Q: What does transition-state theory on r2SCAN+rVV10 give for one triplet O2 molecule in amorphous SiO2 network (diffusion bottleneck in a single cell, Si7O7 ring, centred 2.25 Å from the closest atom of the pristine glass, closest O···O contact 2.52 Å) (remark: not checked against measurements; a learned potential made the glass; the search can miss sites where the gas takes an electron or reacts; uncertain by an order of magnitude or more)?
A: The log10 permeability coefficient (mol m⁻¹ s⁻¹ Pa⁻¹) for that cell at 25 °C, dilute gas is -23.9, the log10 permeability coefficient (mol m⁻¹ s⁻¹ Pa⁻¹) for that cell at 200 °C, dilute gas is -20.8, the log10 permeability coefficient (mol m⁻¹ s⁻¹ Pa⁻¹) for that cell at 400 °C, dilute gas is -19.1 and the log10 permeability coefficient (mol m⁻¹ s⁻¹ Pa⁻¹) for that cell at 900 °C, dilute gas is -17.3.